Computed values

wurtzite AlN in P63mc, Be on Al's site next to Ti on Al's site, charge +1, spin 1/2, about Cs symmetry | PBEsol on HSE06 geometries | net unpaired spin on all aluminum atoms combined: 0.02 electrons | net unpaired spin on all beryllium atoms combined: 0.01 electrons | net unpaired spin on all nitrogen atoms combined: 0.96 electrons | net unpaired spin on all titanium atoms combined: 0.01 electrons